Within DFT-r2SCAN, orthorhombic yttrium iridium germanide (YIrGe2) [Immm] is found to have a net magnetization of 0.00 Bohr magnetons per atom. Within DFT-r2SCAN, rhombohedral indium vanadium tungsten oxide (InVWO7) [R3] is found to have a net magnetization of 0.00 Bohr magnetons per atom. Within r²SCAN+U+rVV10, monoclinic iron osmium chloride (FeOsCl8) [P2/c] is found to have a net magnetization of 0.00 Bohr magnetons per atom. HfGa4 [Cmcm] was studied in DFT-PBE, where its net magnetization equals 0.00 Bohr magnetons per atom. Within DFT-r2SCAN, δ-titanium hydride (remark: the magnetic order is undecided) is found to have a net magnetization of 0.07 Bohr magnetons per atom. hexagonal strontium bismuth fluoride (SrBiF5) [P63/mmc] was studied in DFT-PBE, where its net magnetization equals 0.00 Bohr magnetons per atom. tetragonal cesium chromium vanadium fluoride (Cs2CrVF6) [I4/mmm] was studied in r²SCAN+U, where its net magnetization equals 0.00 Bohr magnetons per atom. Within DFT-r2SCAN, hexagonal hafnium titanium boride (HfTiB4) [P6/mmm] is found to have a net magnetization of 0.00 Bohr magnetons per atom. monoclinic rubidium silver gold iodide (Rb2AgAuI6) [P21] was studied in r²SCAN+rVV10, where its net magnetization equals 0.00 Bohr magnetons per atom. ZrPd2Be [Fm-3m] was studied in DFT-r2SCAN, where its net magnetization equals 0.00 Bohr magnetons per atom. monoclinic PdBrCl [C2] was studied in r²SCAN+rVV10, where its net magnetization equals 0.00 Bohr magnetons per atom. Within r²SCAN+rVV10, pyrochroite manganese(II) hydroxide is found to have a net magnetization of 0.00 Bohr magnetons per atom.